Computed values

crystal, case, theory, remark, result
an N vacancy near the interface of pseudomorphic Al0.25Ga0.75N on GaN(0001), "3.5 Å into the Al0.25Ga0.75N from interface 1, the Ga face, (0001), of GaN against Al0.25Ga0.75N, at a site bonded to 1 Al + 3 Ga", DFT-HSE06, one site in one model; shallow levels aren't counted, "thermodynamically stable charge state for E_F at the GaN valence band maximum 3 e; q(E_F = E_CBM), GaN 1 e"
Br substituting for one Ru atom at a depth of 3.0 Å in Ru(10-10), -, BEEF-vdW on rescaled rev-vdW-DF2 geometries, the same calculation in rev-vdW-DF2 missed its lab check on pure metals, "Br-for-Ru substitutional energy with μ(Br) = E(HBr, gas) − ½E(H2, gas) and μ(Ru) = E(solid Ru) per atom 4.41 eV; E_segr from a like site at 4.6 Å depth to this site (negative if exothermic) -0.03 eV"